{"compound": "rhombohedral Al2SSe", "space_group": "R3m, rhombohedral", "method": "PET-OMAD-S (machine-learned potential)", "elastic stiffness c44 [GPa]": 8.81, "isotropic Poisson ratio (VRH)": 0.191, "polycrystalline P-wave velocity [km/s]": 3.529, "polycrystalline transverse sound velocity [km/s]": 2.181, "θ_D from the mean sound velocity [K]": 266.0}
{"compound": "rhombohedral Li2NaP", "space_group": "R3m, rhombohedral", "method": "MACE-MPA-0 (machine-learned potential)", "incompressibility [GPa]": 31}
{"compound": "orthorhombic Be4O3S", "space_group": "Amm2, orthorhombic", "system": "-2% biaxial strain in the (001) plane", "method": "GGA-PBEsol", "calculated lowest direct bandgap [eV]": 2.688}
{"compound": "Sc3CoIn2", "space_group": "P4/mmm", "method": "PBEsol+DMFT", "largest long-lived d-shell local moment in the paramagnetic state [Bohr magnetons]": 0.524, "largest instantaneous d-shell moment m_inst [Bohr magnetons]": 1.495, "ratio of the quasiparticle effective mass to the band mass": 1.330}
{"compound": "Ca5SSe4", "space_group": "Immm", "method": "r2SCAN meta-GGA", "harmonic average of the effective mass of holes over crystal directions [mₑ]": 0.451}
{"compound": "cubic AlIrRhZn", "space_group": "F-43m, cubic", "system": "-2.4% biaxial strain in the (110) plane, other dimensions held", "method": "LAK", "density of states N(E) averaged over approximately E_F ± 0.2 eV [states/eV per atom]": 0.219, "average Fermi velocity [10⁵ m/s]": 10.27}
{"compound": "trigonal Al2As6Ga3Tl", "space_group": "P3m1, trigonal", "method": "r2SCAN meta-GGA", "formation energy from the elements [eV per atom]": -0.39}
{"compound": "orthorhombic Mg3O4Zn", "space_group": "Cmmm, orthorhombic", "method": "PET-MAD-S 1.6 (machine-learned potential)", "cell volume per atom [Å³/atom]": 9.4}
{"compound": "trigonal In2N3Sc", "space_group": "P3m1, trigonal", "system": "-2% biaxial strain in the (0001) plane", "method": "GGA-PBEsol", "energy difference ΔE with respect to the unstrained lattice [meV/atom]": 10.67, "avg. in-plane stress (+ = tension) [GPa]": -5.736}
{"compound": "monoclinic aluminum orthoniobate", "space_group": "P2/c, monoclinic", "system": "+2% biaxial strain in the (100) plane, other dimensions held", "method": "GGA-PBEsol", "remark": "without LO-TO splitting", "ω_max(Γ) [cm-1]": 792}
{"compound": "SrMg2CuGa", "space_group": "I4mm", "method": "GGA-PBEsol", "remark": "without LO-TO splitting", "ω_max(Γ) [cm-1]": 251}
{"compound": "triclinic MgPSb3Si2Zn", "space_group": "P1, triclinic", "method": "HSE06 hybrid DFT", "calculated E_gap [eV]": 1.26}